First-principles data

trigonal MgBe2P2 (space group P-3m1), (0001) surface; r2SCAN; surface energy: 0.58 J/m²
orthorhombic MgVSiO4 (space group Imma); r2SCAN; net magnetic moment: 0.00 μB per atom
Bi3GaSe6 (space group Pnma); r²SCAN+rVV10; net magnetic moment: 0.00 μB per atom
orthorhombic GeSe (space group Pmn21); optB86b-vdW; density: 5.39 g/cm³; energy above competing phases: 22 meV/atom [experiment: GeSe (orthorhombic, Pnma): density = 5.52 g/cm³]
Ti2O (space group P42/mnm); r2SCAN; volume: 12.2 Å³ per atom
MnFeO3 (space group R3), (0001) surface; r2SCAN (remark: may be polar); surface energy: 1.06 J/m²
tetragonal ErH2(BH4) (space group I4/mmm); r²SCAN+rVV10; formation energy: -0.26 eV per atom
tetragonal MgIn2Se4 (space group I-4); HSE06; computed band gap: 2.33 eV